First-principles data

* low-density non-crystalline InGaZnO₄ (mass density 5.53 g/cm³), Zn atom (bonded to 4 O; 2.97 Å from the defect) at an O vacancy holding one H (charge -1; as H on metal; the missing O was bonded to 1 In, 1 Ga and 1 Zn; nearest metals Zn at 1.8 Å, In at 2.4 Å, Ga at 2.8 Å, In at 2.9 Å and Zn at 3.0 Å): r2SCAN (remark: not checked against measurements; a learned potential made the glass; metals trap two of the electrons, and in HSE06 such forms are almost never as stable as charge +1; includes a lasting rearrangement of the glass; without the cell's charged background, about 0.2 eV higher per unit of positive charge; with the core hole its sign may differ) initial-state Zn 1s core-level binding energy shift relative to the Zn average in the defect-free film 0.16 eV, initial-state contribution to the Zn 1s binding energy shift, referenced to the same atom with no defect present 0.03 eV